* Li₄Al₄Si₃ (space group Immm): DFT (PBEsol) formation energy -0.08 eV atom⁻¹